Crystal & Space group & Case & Method & Remark & Result & expt. \\
\hline
BaIrNiSi$_{2}$(100) surface & I$\bar{4}$m2 & 8.0 Å slab & HSE06 & - & calculated band-gap energy 0.00 eV & - \\
Sr$_{2}$CaIr & Pnma & neutral Ca vacancy, 32-atom supercell, referenced to the pure elements & r2SCAN & - & formation energy 2.02 eV & - \\
V$_{2}$TaMoS$_{8}$ & P$\bar{6}$m2 & I on the S site (site 4 of 4), substitution level 1/24 & HSE06+D3(BJ) & - & density of states within about 0.4 eV of the Fermi energy 0.156 states/eV per atom; spin polarization near the Fermi level -7.74 %; total spin moment m$_{s}$ of the cell 6.919 μ_B; highest spin magnetic moment among all atomic sites 1.148 μ_B & - \\
Fe$_{3}$Ga & Pm$\bar{3}$n & - & PBEsol & - & unit cell dimension a 4.529 Å & - \\
Ag3Sn & - & (0001) film, about 7 Å thick & PBEsol & - & unit cell dimension a 5.934 Å; average distance from each atom to its closest neighbor 2.932 Å; vertical height h between the lowest and highest atoms 4.920 Å & - \\
BaPd4B & Pnma & neutral Pd interstitial, 24-atom cell & AM05 & - & density of states within about 0.4 eV of the Fermi energy 0.297 states/eV per atom & - \\
TiNb2C & P63/mmc & - & SevenNet-0 (machine-learned potential) & without LO-TO splitting & highest-frequency Γ mode without LO–TO splitting 602 cm^-1 & - \\
BaZn$_{2}$Si$_{2}$(100) surface & I4/mmm & 6.7 Å slab & PBEsol & - & electron work function 3.60 eV & - \\
ScPb$_{2}$BiO$_{6}$ & P2$_{1}$/c & Sb on the Bi site, substitution level 1/4 & PBEsol & - & calculated largest gap near E$_{F}$ 1.191 eV; calculated E$_{LUMO}$ − E$_{HOMO}$ 1.191 eV & - \\
Pd$_{3}$AuBi$_{2}$Sb$_{6}$(0001) surface & R$\bar{3}$ & 11.1 Å slab & r2SCAN & - & average distance from each atom to its closest neighbor 2.716 Å; vertical distance between the film's topmost and bottommost nuclei 10.93 Å; min. internuclear distance 2.644 Å & - \\
Sc$_{4}$FeRh$_{3}$(100) surface & I4/mmm & 11.2 Å slab & r2SCAN & doubtful: the cell isn't fully relaxed & surface energy per unit area 1.71 J m-2 & - \\
YScIn$_{2}$N$_{4}$(110) surface & P4mm & 9.4 Å slab & r2SCAN & - & EA 2.91 eV & - \\
alpha-Fe$_{2}$O$_{3}$(11$\bar{2}$0) surface & R$\bar{3}$c & 9.4 Å slab & r2SCAN & - & EA 5.72 eV & Fe2O3 (α, R-3c): electron affinity = 4.5 eV \\
HfZrRuCo & F-43m & (110) surface, 4.5 Å film & LDA & - & net spin moment 0.00 Bohr magnetons per atom & - \\
elpasolite-type K2LiFeF6 & Fm-3m & O substituting for F, 1 in 24 & HSE06 & - & unit cell dimension a 8.052 Å; mean dopant-site bond length (CN = 2) 2.085 Å; volumetric strain based on volume per atom -0.290 % & - \\
Ni$_{3}$Au$_{2}$CuSn$_{2}$ & Pm & - & TM & - & density of states within about 0.4 eV of the Fermi energy 0.552 states/eV per atom & - \\